Simulation summary

Crystal & Space group & Theory & Mean atomic volume [Å3/atom] \\
\hline
InAlO3 (indium aluminum oxide) & P63/mmc & PBE & 11.2 \\
FeCo2Ni2Al3 intermetallic & Fmmm & r2SCAN & 11.6 \\
PbSn3Te4 (lead tin telluride) & Pm-3m & r²SCAN+rVV10 & 32.4 \\
SrPaTaO6 & P-6c2 & r2SCAN & 16.0 \\